Relaxed structures from a DFT study of the recoil ejection of AlO from the surface of initially bare Al(111), then modified (added O: 1.2 per nm²)

They can include metastable forms, forms that only their symmetry keeps from distorting, and reference structures, such as a clean host or a free molecule. Many lattices were held, and may come from another functional. Learned potentials proposed many of the starting structures, and made any amorphous part.

A slab (60 Al and 1 O atoms), relaxed in PBEsol with the first 24 atoms held:
61
Lattice="9.7696 0 0 -4.8848 8.4608 0 0 0 24.2" pbc="T T F"
Al 3.256 0 2
Al 8.141 0 2
Al 0.814 1.41 2
Al 5.699 1.41 2
Al -1.628 2.82 2
Al 3.256 2.82 2
Al 0.814 4.23 2
Al 5.699 4.23 2
Al -1.628 5.641 2
Al 3.256 5.641 2
Al -4.071 7.051 2
Al 0.814 7.051 2
Al 1.628 0 4.303
Al 6.513 0 4.303
Al -0.814 1.41 4.303
Al 4.071 1.41 4.303
Al 1.628 2.82 4.303
Al 6.513 2.82 4.303
Al -0.814 4.23 4.303
Al 4.071 4.23 4.303
Al -3.256 5.641 4.303
Al 1.628 5.641 4.303
Al -0.814 7.051 4.303
Al 4.071 7.051 4.303
Al 2.432 1.41 6.721
Al 7.325 1.397 6.7
Al 0.005 2.81 6.721
Al 4.864 2.818 6.708
Al 2.439 4.224 6.694
Al 7.323 4.217 6.694
Al 0.008 5.622 6.708
Al 4.877 5.634 6.712
Al -2.452 7.042 6.7
Al 2.441 7.041 6.712
Al -0.009 8.451 6.694
Al 4.882 8.455 6.707
Al 0.808 1.4 9.084
Al 5.7 1.399 9.094
Al 3.247 2.805 9.122
Al 8.131 2.812 9.085
Al 0.806 4.214 9.122
Al 5.694 4.214 9.093
Al -1.639 5.636 9.094
Al 3.249 5.627 9.137
Al 0.803 7.038 9.092
Al 5.696 7.028 9.089
Al -1.63 8.448 9.084
Al 3.238 8.447 9.089
Al 4.103 1.372 11.434
Al -0.863 4.239 11.434
Al 4.094 7.093 11.435
Al 1.644 0.013 11.461
Al 6.529 0.002 11.483
Al -0.811 1.43 11.462
Al 1.602 2.775 11.529
Al 6.504 2.817 11.481
Al 4.125 4.246 11.53
Al -3.263 5.656 11.483
Al 1.614 5.695 11.529
Al -0.813 7.042 11.481
O 2.443 4.232 12.307

A slab (60 Al and 1 O atoms), relaxed in RPBE with the first 24 atoms held:
61
Lattice="9.7696 0 0 -4.8848 8.4608 0 0 0 24.2" pbc="T T F"
Al 3.256 0 2
Al 8.141 0 2
Al 0.814 1.41 2
Al 5.699 1.41 2
Al -1.628 2.82 2
Al 3.256 2.82 2
Al 0.814 4.23 2
Al 5.699 4.23 2
Al -1.628 5.641 2
Al 3.256 5.641 2
Al -4.071 7.051 2
Al 0.814 7.051 2
Al 1.628 0 4.303
Al 6.513 0 4.303
Al -0.814 1.41 4.303
Al 4.071 1.41 4.303
Al 1.628 2.82 4.303
Al 6.513 2.82 4.303
Al -0.814 4.23 4.303
Al 4.071 4.23 4.303
Al -3.256 5.641 4.303
Al 1.628 5.641 4.303
Al -0.814 7.051 4.303
Al 4.071 7.051 4.303
Al 2.438 4.223 6.746
Al 7.323 4.217 6.747
Al -0.01 8.451 6.747
Al 2.433 1.41 6.767
Al 7.324 1.399 6.754
Al 0.004 2.812 6.766
Al 4.867 2.816 6.756
Al 0.006 5.623 6.756
Al 4.876 5.632 6.761
Al -2.45 7.042 6.754
Al 2.44 7.039 6.761
Al 4.881 8.455 6.757
Al 0.81 1.404 9.184
Al 5.701 1.402 9.195
Al 3.247 2.81 9.226
Al 8.13 2.813 9.186
Al 0.809 4.217 9.226
Al 5.695 4.214 9.192
Al -1.637 5.638 9.195
Al 3.246 5.622 9.243
Al 0.802 7.039 9.192
Al 5.699 7.028 9.189
Al -1.629 8.448 9.186
Al 3.236 8.45 9.189
Al 1.648 0.014 11.604
Al 6.529 0.004 11.627
Al -0.813 1.435 11.605
Al 4.105 1.373 11.566
Al 6.504 2.819 11.63
Al -0.864 4.242 11.567
Al -3.261 5.657 11.627
Al -0.811 7.042 11.629
Al 4.097 7.097 11.564
Al 1.603 2.776 11.677
Al 4.127 4.244 11.677
Al 1.612 5.695 11.676
O 2.444 4.234 12.502
